Relaxed structures from a DFT study of Mg on Ga's site at the Ga core of the Lomer edge dislocation in GaP (F-43m)

They can include metastable forms and reference structures, such as a clean host or a free molecule. Learned potentials proposed many of the starting structures, and made any amorphous part.

The defect in the dipole's cell (Ga279MgP280, net moment 1 μB), relaxed in r2SCAN:
560
Lattice="19.1433 -19.3605 -1.9294 19.1434 19.3605 1.9258 0 0 15.4207" pbc="T T T"
Ga 19.182 -17.299 -0.002
P 17.372 -15.871 -0.001
P 21.197 -15.922 -0.001
Ga 19.656 -11.772 -0.001
Ga 23.492 -11.801 0
Ga 15.91 -11.675 -0.001
Ga 12.147 -11.511 -0.001
P 21.589 -10.386 -0.002
P 25.474 -10.428 -0.014
P 10.207 -10.26 -0.001
P 14.078 -10.266 -0.001
P 17.818 -10.337 -0.001
Ga 8.288 -6.431 -0.005
Ga 12.126 -6.431 -0.005
Ga 15.873 -6.311 0
Ga 19.591 -6.221 -0.001
Ga 23.444 -6.202 -0.003
Ga 27.376 -6.125 -0.002
Ga 31.325 -6.125 -0.002
P 10.207 -5.189 -0.018
P 6.464 -5.026 -0.002
P 13.951 -5.026 -0.003
P 17.654 -4.839 -0.002
P 21.462 -4.821 -0.002
P 25.351 -4.767 -0.003
P 33.35 -4.767 -0.003
P 29.351 -4.654 -0.003
Ga 8.996 -1.172 -0.036
Ga 11.418 -1.172 -0.035
Ga 5.32 -0.79 -0.013
Ga 15.094 -0.789 -0.014
Ga 1.476 -0.708 -0.001
Ga 18.938 -0.708 -0.002
Ga 22.825 -0.668 -0.002
Ga 35.877 -0.668 -0.003
Ga 26.778 -0.576 -0.002
Ga 31.923 -0.576 -0.003
P 10.207 2.889 1.843
P 18.801 -18.645 1.926
Ga 17.582 -14.51 1.926
Ga 21.389 -14.549 1.926
P 23.383 -13.201 1.926
P 19.534 -13.14 1.926
P 15.834 -12.999 1.927
Ga 10.207 -8.972 1.927
Ga 14.072 -8.976 1.927
Ga 17.824 -8.998 1.927
Ga 21.597 -8.997 1.926
Ga 25.478 -9.016 1.926
P 8.271 -7.714 1.926
P 12.143 -7.714 1.926
P 15.945 -7.626 1.927
P 19.687 -7.589 1.926
P 23.523 -7.603 1.926
P 27.416 -7.558 1.925
Ga 10.207 -3.934 1.913
Ga 6.561 -3.721 1.928
Ga 13.854 -3.721 1.927
Ga 17.461 -3.483 1.926
Ga 21.276 -3.447 1.926
Ga 25.218 -3.371 1.925
Ga 33.484 -3.371 1.925
Ga 29.351 -3.225 1.925
P 8.474 -2.455 1.881
P 11.939 -2.456 1.882
P 4.924 -2.12 1.926
P 15.49 -2.12 1.925
P 19.274 -2.058 1.927
P 23.136 -2.029 1.926
P 35.565 -2.03 1.925
P 27.148 -1.927 1.925
P 31.553 -1.927 1.925
Ga 7.923 1.826 1.888
Ga 12.491 1.826 1.887
Ga 3.917 2.026 1.925
Ga 16.497 2.026 1.924
Ga 20.376 2.061 1.925
Ga 24.168 2.117 1.926
Ga 34.533 2.118 1.924
Ga 27.699 2.573 1.925
Ga 31.001 2.571 1.925
P 6.025 3.325 1.935
P 14.388 3.325 1.935
P 18.36 3.439 1.927
P 22.186 3.489 1.926
P 25.755 3.768 1.926
P 32.945 3.767 1.925
P 29.351 4.118 1.925
Ga 8.239 7.439 1.94
Ga 12.176 7.438 1.94
Ga 16.065 7.559 1.929
Ga 19.901 7.588 1.927
Ga 23.647 7.686 1.926
Ga 27.411 7.849 1.925
P 10.207 8.886 1.929
P 14.083 8.932 1.915
P 17.968 8.974 1.926
P 21.739 9.023 1.926
P 25.479 9.094 1.926
Ga 23.685 13.049 1.927
Ga 19.966 13.139 1.927
Ga 16.114 13.158 1.927
P 18.096 14.539 1.926
P 21.903 14.521 1.926
Ga 19.182 -17.299 3.855
P 17.371 -15.871 3.853
P 21.197 -15.922 3.852
Ga 19.656 -11.772 3.853
Ga 23.492 -11.801 3.851
Ga 15.91 -11.675 3.854
Ga 12.147 -11.512 3.854
P 21.589 -10.386 3.854
P 25.474 -10.429 3.865
P 10.207 -10.26 3.855
P 14.078 -10.267 3.854
P 17.818 -10.338 3.854
Ga 8.289 -6.431 3.855
Ga 12.124 -6.43 3.855
Ga 15.874 -6.312 3.854
Ga 19.59 -6.221 3.854
Ga 23.444 -6.202 3.854
Ga 27.376 -6.125 3.853
Ga 31.325 -6.125 3.853
P 10.206 -5.181 3.855
P 6.464 -5.025 3.855
P 13.95 -5.025 3.854
P 17.653 -4.838 3.854
P 21.461 -4.821 3.854
P 25.35 -4.767 3.853
P 33.351 -4.767 3.853
P 29.351 -4.654 3.853
Ga 8.868 -1.298 3.855
Ga 11.546 -1.298 3.854
Ga 5.339 -0.787 3.855
Ga 15.075 -0.786 3.854
Ga 1.487 -0.708 3.856
Ga 18.927 -0.708 3.854
Ga 22.82 -0.668 3.853
Ga 35.881 -0.668 3.852
Ga 26.777 -0.576 3.853
Ga 31.925 -0.576 3.853
P 7.47 0.53 3.855
P 12.944 0.53 3.854
P 3.542 0.677 3.855
P 16.872 0.677 3.854
P 20.756 0.715 3.854
P 24.649 0.785 3.854
P 34.052 0.785 3.852
P 28.229 1.293 3.853
P 30.47 1.291 3.853
Mg 10.207 4.457 3.855
Ga 6.15 4.748 3.855
Ga 14.264 4.748 3.854
Ga 18.168 4.812 3.854
Ga 21.976 4.85 3.854
Ga 25.659 5.089 3.853
Ga 33.041 5.089 3.853
Ga 29.351 5.364 3.853
P 8.167 6.046 3.855
P 12.247 6.046 3.854
P 16.174 6.159 3.854
P 20.023 6.22 3.854
P 23.723 6.362 3.853
P 27.418 6.568 3.853
P 31.283 6.568 3.852
Ga 10.207 10.326 3.855
Ga 14.08 10.345 3.855
Ga 17.96 10.363 3.854
Ga 21.733 10.363 3.854
Ga 25.486 10.384 3.853
P 23.613 11.734 3.854
P 12.142 11.802 3.855
P 16.035 11.757 3.855
P 19.87 11.771 3.854
Ga 18.281 15.913 3.854
Ga 22.096 15.878 3.854
P 20.284 17.302 3.854
P 18.792 -18.645 5.781
Ga 21.405 -14.551 5.779
Ga 17.589 -14.51 5.781
P 23.413 -13.204 5.777
P 19.547 -13.141 5.78
P 15.838 -12.999 5.781
Ga 10.207 -8.972 5.782
Ga 14.072 -8.976 5.782
Ga 17.824 -8.998 5.781
Ga 21.597 -8.997 5.781
Ga 25.474 -9.01 5.786
P 8.27 -7.714 5.784
P 12.143 -7.714 5.783
P 15.945 -7.626 5.781
P 19.687 -7.589 5.782
P 23.521 -7.6 5.785
P 27.416 -7.558 5.782
Ga 10.206 -3.934 5.796
Ga 6.56 -3.721 5.782
Ga 13.853 -3.721 5.782
Ga 17.461 -3.483 5.782
Ga 21.277 -3.448 5.781
Ga 25.218 -3.371 5.781
Ga 33.484 -3.371 5.781
Ga 29.351 -3.224 5.78
P 8.473 -2.456 5.828
P 11.939 -2.455 5.828
P 4.923 -2.121 5.785
P 15.49 -2.12 5.784
P 19.273 -2.058 5.781
P 23.136 -2.029 5.781
P 35.564 -2.029 5.78
P 27.148 -1.927 5.781
P 31.553 -1.927 5.78
Ga 7.923 1.826 5.822
Ga 12.491 1.826 5.821
Ga 3.917 2.026 5.785
Ga 16.497 2.026 5.784
Ga 20.376 2.061 5.782
Ga 24.168 2.117 5.781
Ga 34.533 2.118 5.78
Ga 27.699 2.573 5.781
Ga 31.001 2.571 5.78
P 6.026 3.325 5.774
P 14.388 3.325 5.774
P 18.36 3.439 5.78
P 22.186 3.489 5.781
P 25.755 3.768 5.78
P 32.945 3.767 5.78
P 29.351 4.118 5.78
Ga 8.238 7.438 5.769
Ga 12.176 7.438 5.769
Ga 16.065 7.559 5.78
Ga 19.901 7.588 5.781
Ga 23.647 7.685 5.781
Ga 27.411 7.849 5.781
P 10.207 8.886 5.781
P 14.083 8.932 5.794
P 17.968 8.974 5.783
P 21.739 9.023 5.781
P 25.479 9.094 5.781
Ga 23.683 13.048 5.781
Ga 19.967 13.139 5.782
Ga 16.114 13.158 5.783
P 18.097 14.54 5.782
P 21.904 14.522 5.781
P 10.207 2.889 5.867
Ga 19.176 -17.299 7.709
P 17.369 -15.869 7.709
P 21.19 -15.918 7.708
Ga 19.661 -11.773 7.708
Ga 23.499 -11.806 7.705
Ga 15.912 -11.675 7.709
Ga 12.147 -11.512 7.709
P 25.493 -10.452 7.706
P 21.596 -10.389 7.707
P 10.207 -10.261 7.71
P 14.08 -10.267 7.709
P 17.821 -10.339 7.708
Ga 8.287 -6.431 7.715
Ga 12.126 -6.431 7.714
Ga 15.873 -6.311 7.708
Ga 19.591 -6.221 7.709
Ga 23.443 -6.201 7.711
Ga 27.377 -6.125 7.708
Ga 31.324 -6.125 7.708
P 10.207 -5.189 7.727
P 6.463 -5.027 7.712
P 13.95 -5.026 7.712
P 17.654 -4.839 7.709
P 21.461 -4.821 7.71
P 25.351 -4.767 7.709
P 33.35 -4.767 7.709
P 29.351 -4.653 7.709
Ga 8.995 -1.172 7.744
Ga 11.417 -1.172 7.745
Ga 5.32 -0.79 7.723
Ga 15.093 -0.789 7.722
Ga 1.476 -0.707 7.711
Ga 18.937 -0.707 7.71
Ga 22.824 -0.667 7.709
Ga 35.877 -0.667 7.708
Ga 26.778 -0.576 7.708
Ga 31.923 -0.576 7.708
P 7.408 0.505 7.724
P 13.005 0.505 7.724
P 3.523 0.673 7.709
P 16.89 0.673 7.708
P 20.765 0.715 7.709
P 24.653 0.785 7.709
P 34.049 0.786 7.707
P 28.229 1.293 7.708
P 30.47 1.292 7.708
Ga 10.207 4.42 7.71
Ga 6.167 4.715 7.701
Ga 14.247 4.715 7.701
Ga 18.152 4.809 7.707
Ga 21.969 4.85 7.708
Ga 25.656 5.089 7.708
Ga 33.044 5.089 7.707
Ga 29.351 5.364 7.708
P 8.254 5.973 7.699
P 12.16 5.973 7.699
P 16.144 6.156 7.706
P 20.011 6.219 7.708
P 23.718 6.361 7.708
P 27.417 6.567 7.708
P 31.284 6.568 7.708
Ga 10.207 10.326 7.703
Ga 14.084 10.351 7.715
Ga 17.96 10.363 7.71
Ga 21.733 10.362 7.708
Ga 25.485 10.384 7.708
P 23.612 11.734 7.708
P 12.142 11.802 7.711
P 16.037 11.76 7.714
P 19.87 11.771 7.71
Ga 18.281 15.913 7.71
Ga 22.096 15.877 7.709
P 20.283 17.302 7.709
P 18.792 -18.645 9.637
Ga 21.403 -14.551 9.636
Ga 17.588 -14.509 9.636
P 23.41 -13.2 9.636
P 19.546 -13.139 9.636
P 15.839 -12.999 9.637
Ga 10.207 -8.972 9.638
Ga 14.074 -8.977 9.638
Ga 17.826 -8.999 9.636
Ga 21.602 -9 9.635
Ga 25.485 -9.026 9.636
P 8.268 -7.718 9.641
P 12.145 -7.717 9.64
P 15.947 -7.627 9.636
P 19.691 -7.592 9.636
P 23.529 -7.609 9.636
P 27.417 -7.561 9.636
Ga 10.207 -3.893 9.645
Ga 6.571 -3.717 9.641
Ga 13.843 -3.717 9.64
Ga 17.467 -3.484 9.639
Ga 21.279 -3.446 9.636
Ga 25.22 -3.37 9.636
Ga 33.482 -3.37 9.636
Ga 29.351 -3.223 9.636
P 8.453 -2.442 9.646
P 11.96 -2.442 9.646
P 4.913 -2.132 9.642
P 15.5 -2.132 9.641
P 19.279 -2.059 9.636
P 23.139 -2.029 9.636
P 35.561 -2.029 9.635
P 27.15 -1.926 9.636
P 31.552 -1.926 9.635
Ga 7.866 1.837 9.643
Ga 12.547 1.837 9.643
Ga 3.895 2.018 9.638
Ga 16.519 2.018 9.637
Ga 20.381 2.061 9.636
Ga 24.17 2.118 9.636
Ga 34.531 2.118 9.635
Ga 27.699 2.573 9.636
Ga 31.001 2.572 9.636
P 5.996 3.334 9.636
P 14.418 3.334 9.636
P 18.368 3.443 9.636
P 22.188 3.491 9.636
P 25.755 3.769 9.636
P 32.945 3.768 9.635
P 29.351 4.118 9.636
Ga 8.271 7.413 9.629
Ga 12.143 7.412 9.628
Ga 16.058 7.554 9.634
Ga 19.897 7.587 9.635
Ga 23.645 7.685 9.635
Ga 27.41 7.849 9.636
P 10.207 8.885 9.634
P 14.064 8.908 9.635
P 17.962 8.971 9.636
P 21.736 9.022 9.635
P 25.478 9.093 9.636
Ga 23.684 13.049 9.635
Ga 19.966 13.139 9.637
Ga 16.114 13.159 9.64
P 18.096 14.54 9.638
P 21.903 14.521 9.637
P 10.207 2.991 9.657
Ga 19.176 -17.299 11.564
P 17.369 -15.869 11.564
P 21.189 -15.918 11.564
Ga 19.661 -11.772 11.565
Ga 23.499 -11.806 11.567
Ga 15.913 -11.676 11.565
Ga 12.148 -11.512 11.565
P 25.493 -10.452 11.565
P 21.596 -10.389 11.564
P 10.207 -10.262 11.565
P 14.081 -10.269 11.565
P 17.821 -10.338 11.565
Ga 8.29 -6.425 11.565
Ga 12.124 -6.424 11.564
Ga 15.874 -6.313 11.564
Ga 19.594 -6.223 11.563
Ga 23.445 -6.202 11.56
Ga 27.378 -6.125 11.563
Ga 31.323 -6.125 11.563
P 10.207 -5.178 11.565
P 6.459 -5.03 11.565
P 13.955 -5.03 11.564
P 17.658 -4.844 11.564
P 21.463 -4.821 11.562
P 25.352 -4.767 11.562
P 33.349 -4.768 11.562
P 29.351 -4.653 11.562
Ga 8.996 -1.186 11.565
Ga 11.418 -1.187 11.565
Ga 5.324 -0.788 11.566
Ga 15.089 -0.787 11.564
Ga 1.475 -0.71 11.566
Ga 18.939 -0.71 11.564
Ga 22.825 -0.668 11.564
Ga 35.876 -0.667 11.563
Ga 26.779 -0.575 11.564
Ga 31.923 -0.575 11.563
P 7.424 0.513 11.565
P 12.989 0.513 11.565
P 3.523 0.67 11.566
P 16.89 0.671 11.564
P 20.765 0.715 11.564
P 24.653 0.786 11.564
P 34.048 0.786 11.562
P 28.229 1.294 11.563
P 30.471 1.292 11.563
Ga 10.207 4.457 11.565
Ga 6.159 4.718 11.565
Ga 14.255 4.717 11.565
Ga 18.155 4.81 11.565
Ga 21.969 4.851 11.564
Ga 25.656 5.09 11.563
Ga 33.045 5.089 11.563
Ga 29.351 5.364 11.563
P 8.249 5.976 11.565
P 12.165 5.976 11.565
P 16.147 6.16 11.565
P 20.012 6.221 11.564
P 23.718 6.362 11.563
P 27.417 6.568 11.563
P 31.285 6.568 11.563
Ga 10.207 10.324 11.565
Ga 14.073 10.335 11.565
Ga 17.956 10.36 11.564
Ga 21.731 10.362 11.563
Ga 25.483 10.383 11.564
P 23.611 11.733 11.563
P 12.14 11.799 11.565
P 16.028 11.751 11.565
P 19.866 11.768 11.564
Ga 18.279 15.915 11.564
Ga 22.09 15.876 11.567
P 20.278 17.301 11.564
P 18.792 -18.645 13.492
Ga 21.405 -14.551 13.494
Ga 17.589 -14.51 13.492
P 23.413 -13.203 13.495
P 19.547 -13.141 13.492
P 15.839 -12.999 13.493
Ga 10.207 -8.972 13.492
Ga 14.073 -8.976 13.491
Ga 17.824 -8.998 13.493
Ga 21.598 -8.997 13.491
Ga 25.474 -9.009 13.486
P 8.269 -7.717 13.489
P 12.145 -7.717 13.489
P 15.945 -7.627 13.493
P 19.688 -7.59 13.492
P 23.521 -7.6 13.486
P 27.416 -7.558 13.49
Ga 10.206 -3.894 13.485
Ga 6.571 -3.717 13.489
Ga 13.843 -3.717 13.489
Ga 17.467 -3.485 13.489
Ga 21.28 -3.448 13.491
Ga 25.22 -3.371 13.49
Ga 33.482 -3.371 13.49
Ga 29.351 -3.224 13.491
P 8.453 -2.442 13.484
P 11.96 -2.442 13.484
P 4.913 -2.133 13.489
P 15.5 -2.132 13.487
P 19.28 -2.06 13.492
P 23.14 -2.03 13.491
P 35.561 -2.03 13.49
P 27.15 -1.926 13.491
P 31.552 -1.927 13.49
Ga 7.866 1.837 13.487
Ga 12.548 1.837 13.486
Ga 3.895 2.018 13.493
Ga 16.519 2.018 13.492
Ga 20.381 2.061 13.492
Ga 24.17 2.118 13.492
Ga 34.531 2.118 13.49
Ga 27.699 2.573 13.491
Ga 31.001 2.572 13.491
P 10.207 2.991 13.473
P 5.996 3.334 13.495
P 14.418 3.334 13.494
P 18.368 3.443 13.492
P 22.188 3.491 13.492
P 25.755 3.769 13.491
P 32.945 3.768 13.491
P 29.351 4.119 13.491
Ga 8.271 7.413 13.502
Ga 12.143 7.413 13.501
Ga 16.058 7.554 13.495
Ga 19.897 7.588 13.493
Ga 23.644 7.684 13.492
Ga 27.41 7.848 13.491
P 10.207 8.885 13.496
P 14.064 8.908 13.494
P 17.962 8.971 13.493
P 21.736 9.023 13.492
P 25.477 9.091 13.491
Ga 23.683 13.048 13.491
Ga 19.963 13.137 13.491
Ga 16.113 13.158 13.489
P 18.094 14.539 13.49
P 21.898 14.517 13.491
P 7.408 0.505 15.406
P 13.005 0.505 15.405
P 3.523 0.672 15.422
P 16.89 0.673 15.421
P 20.765 0.715 15.419
P 24.653 0.785 15.419
P 34.049 0.786 15.417
P 28.229 1.293 15.418
P 30.47 1.292 15.418
Ga 10.207 4.421 15.421
Ga 6.167 4.715 15.429
Ga 14.247 4.715 15.429
Ga 18.153 4.81 15.422
Ga 21.969 4.85 15.42
Ga 25.656 5.089 15.419
Ga 33.044 5.089 15.419
Ga 29.351 5.364 15.419
P 8.254 5.973 15.431
P 12.16 5.973 15.431
P 16.144 6.157 15.423
P 20.011 6.22 15.42
P 23.718 6.362 15.419
P 27.417 6.568 15.419
P 31.285 6.568 15.418
Ga 10.207 10.326 15.427
Ga 14.084 10.351 15.415
Ga 17.96 10.363 15.42
Ga 21.733 10.363 15.42
Ga 25.484 10.384 15.418
P 23.612 11.734 15.42
P 12.142 11.802 15.419
P 16.037 11.76 15.415
P 19.869 11.771 15.419
Ga 18.277 15.912 15.419
Ga 22.09 15.875 15.417
P 20.277 17.3 15.419
